At the DFT (PBEsol) level, 4H-ZnSe shows a CBM effective mass of 0.09 m0. When ZnSe (zincblende, F-43m) is measured, the electron mass is 0.14 m_e. At the DFT (PBEsol) level, In$_{3}$AlAs$_{2}$P$_{2}$ (space group Cm) (4/4 superlattice) shows a CBM effective mass of 0.05 m0. At the DFT-LDA level, Sn2Ge2SSeTe2 (space group #6) ((2+2) SL) shows a CBM effective mass of 0.35 m0. At the DFT (PBE) level, the scandium aluminum gallium nitride Sc$_{2}$AlGaN$_{4}$ (space group P2/m) (2/2 superlattice) shows a CBM effective mass of 0.38 m0. According to DFT-LDA, HCdOBr (space group P6$_{3}$mc) has a CBM effective mass of 0.23 m0. According to DFT (PBEsol), Ba$_{2}$F$_{2}$IBr (space group P2$_{1}$/m) (2/2 superlattice) has a CBM effective mass of 0.48 m0. According to DFT-LDA, ordered Sn$_{0.5}$Si$_{0.5}$O$_{2}$ (space group F-43m) has a CBM effective mass of 0.54 m0. According to DFT (PBEsol), the lanthanum aluminum gallium oxide La$_{2}$AlGaO$_{6}$ (space group P4/mmm) (1/1 superlattice) has a CBM effective mass of 0.54 m0. At the DFT (PBE) level, the scandium aluminum indium nitride Sc$_{4}$AlInN$_{6}$ (space group Pmmm) (1/1 superlattice) (remark: doubtful) shows a CBM effective mass of 0.37 m0. At the DFT-LDA level, W$_{4}$S$_{4}$Se$_{3}$Te (space group Pm) shows a CBM effective mass of 0.47 m0. According to DFT (PBEsol), 2H-CuGaO$_{2}$ has a CBM effective mass of 0.48 m0. According to DFT (PBEsol), ordered AlSb$_{0.5}$As$_{0.5}$ (space group P-4m2) (1/1 superlattice) has a CBM effective mass of 0.11 m0. At the DFT-LDA level, ordered KCl$_{0.5}$I$_{0.5}$ (space group R-3m) shows a CBM effective mass of 0.36 m0. According to DFT (PBE), Na2MgGeO4 (space group C2/m) has a CBM effective mass of 0.34 m0. According to r2SCAN meta-GGA, GeZrO$_{4}$ (space group Pc) (remark: doubtful) has a CBM effective mass of 0.96 m0. According to DFT (PBEsol), ordered Mg$_{0.5}$Cd$_{0.5}$Se (space group I-42d) has a CBM effective mass of 0.14 m0. According to r2SCAN meta-GGA, the silver indium gallium selenide Ag$_{2}$InGaSe$_{4}$ (space group P222$_{1}$) (2/2 superlattice) has a CBM effective mass of 0.08 m0. According to rev-vdW-DF2, SiC (space group P-6m2) has a CBM effective mass of 0.38 m0. Measurements on SiC (alpha, wurtzite, P63mc) find an electron mass of 0.6 m_e (300 K). At the DFT (PBE) level, LiSbSe$_{2}$ (space group Pmmn) shows a CBM effective mass of 0.05 m0. According to GLLB-SC, wurtzite CdTe has a CBM effective mass of 0.08 m0. Experiment gives CdTe (F-43m) an electron mass of 0.096 m_e (298 K, density-of-states). At the GLLB-SC level, the indium gallium aluminum arsenide In$_{2}$GaAlAs$_{4}$ (space group Pmm2) shows a CBM effective mass of 0.06 m0. According to DFT (PBEsol), CdZnSeTe (space group P3m1) has a CBM effective mass of 0.08 m0. According to DFT (PBEsol), the potassium platinum selenide K$_{2}$PtSe$_{2}$ (space group Immm) has a CBM effective mass of 0.49 m0. According to DFT-LDA, Sr$_{2}$CuO$_{2}$Br (space group R-3m) (remark: doubtful) has a CBM effective mass of 0.95 m0. At the r2SCAN meta-GGA level, Rb$_{2}$Li$_{2}$SeS (space group P2$_{1}$/m) (4/4 superlattice) shows a CBM effective mass of 0.32 m0. At the DFT (PBEsol) level, HfZrSiGeO$_{8}$ (space group I-4) (1/1 superlattice) shows a CBM effective mass of 1.58 m0. At the rev-vdW-DF2 level, 2H-WSe$_{2}$ shows a CBM effective mass of 0.50 m0. According to DFT (PBEsol), Ge$_{2}$SnSiO$_{8}$ (space group P1) (2/2 superlattice) has a CBM effective mass of 0.56 m0. According to r2SCAN meta-GGA, ordered In$_{0.25}$Al$_{0.75}$P (space group Amm2) has a CBM effective mass of 0.33 m0. According to WC, Mg$_{3}$AsP (space group P3m1) (1/1 superlattice) has a CBM effective mass of 0.33 m0. At the r2SCAN meta-GGA level, Mg4SiGe (space group P4/nmm) (2 + 2 superlattice) (remark: doubtful) shows a CBM effective mass of 0.25 m0. According to DFT (PBEsol), LiCuClBr (space group Pm) (1/1 superlattice) has a CBM effective mass of 0.28 m0.